Li3Be3As2P (P4/nmm)
functional: DFT (r2SCAN)
largest eigenvalue of κ_lat (r2SCAN, phonon BTE, T = 300 K): 8.56 W m-1 K-1

Ti2Mo9Tc intermetallic (P-3m1, no. 164)
functional: DFT (r2SCAN)
bulk modulus B: 246 GPa

Cd2TeS (P-4m2, no. 115)
functional: DFT (r2SCAN)
calculated energy gap: 0.9 eV

Sr3V2WO9 (strontium vanadium tungsten oxide) (P4/mmm, no. 123)
functional: DFT (r2SCAN)
bulk modulus B: 179 GPa

CuPt-ordered Ga2AsP (R3m, no. 160)
functional: Boltzmann equation in r2SCAN
off-diagonal share of the lattice thermal conductivity at 300 K from r2SCAN Boltzmann transport: 0.23 %
max/min LTC anisotropy at 300 K (DFT-r2SCAN + BTE): 1.10
300 K lattice thermal conductivity (LTC) in the lowest-κ direction from r2SCAN Boltzmann transport calculations: 39.32 W m-1 K-1
average phonon broadening relative to mode frequency at 300 K from the BTE with the r2SCAN functional: 0.56 %
average lattice thermal conductivity at 300 K from the Boltzmann transport equation with r2SCAN: 42.07 W m-1 K-1
lab value: GaP0.5As0.5 (alloy, F-43m): thermal conductivity = 0.14 W/(cm K) (polycrystal, 273 K, Te-, Se- or Si-doped, n = 2-4e18 cm-3)

Nd2BeBO2 (Immm)
functional: DFT (r2SCAN)
remark: 4f levels left out
calculated energy gap: 0.0 eV

CuIn5Te8 (copper indium telluride) (I-4m2, no. 119), temperature: 300
functional: derived from AMSET without the carriers' screening of phonons (r2SCAN's bands fitted to HSE06's, with spin-orbit coupling), and from the phonons' Boltzmann equation (r2SCAN+rVV10)
figure of merit zT at 600 K and optimal hole doping, with κ_l scaled from its 300 K value: 0.42

Ba2CaZn2As2F4 (I4/mmm, no. 139)
functional: DFT (r2SCAN)
formation energy per atom: -2.7 eV per atom

Rb3BaYZrSb4 (P1, no. 1)
functional: DFT (r2SCAN)
formation energy per atom: -0.9 eV per atom

Ca2Hf3O8 (C2/m)
functional: r2SCAN0
formation energy per atom: -3.7 eV per atom

iron orthoniobate (FeNbO4) (Pbcn, no. 60)
functional: r2SCAN+U
bulk modulus B: 184 GPa

Cu4ZnS5 (copper zinc sulfide) (P3m1, no. 156)
functional: DFT (r2SCAN)
minimum plasma energy over polarizations: 1.10 eV
E_p,mid/E_p,max of the three principal plasma energies: 1
flat-surface solar absorptance: 61 %
daylight transmittance at a film thickness of 200 nm: 7 %
plasmonic quality factor −ε_1/ε_2 at 555 nm: 0.00
spectral reflectance at 555 nm: 17 %

Mg2SnS2Cl4 (P-3m1, no. 164)
functional: hybrid DFT (HSE06)
calculated energy gap: 2.5 eV

As2O2Se (P1, no. 1)
functional: r2SCAN+rVV10
formation energy per atom: -0.9 eV per atom

Pb2P2Se6 (R-3)
functional: DFT (r2SCAN)
mean atomic volume: 29 A^3/atom

Sc4RhPt3 intermetallic (Im-3m, no. 229)
functional: DFT (r2SCAN)
formation energy per atom: -1.2 eV per atom